{"compound": "gas-phase reaction Fe(CO)4(NCMe) → Fe(CO)3(NCMe) + CO", "system": "NCMe: acetonitrile", "method": "PBE0-D3(BJ)", "Fe-C distance to the leaving ligand in the reactant [Å]": 1.790, "total Wiberg-Mayer bond order to the leaving ligand": 0.79, "relaxed force constant of the bond that breaks [N/m]": 277, "Bader charge on the leaving ligand in the reactant [e]": -0.22, "electronic dissociation energy to unrelaxed fragments [kJ/mol]": 214}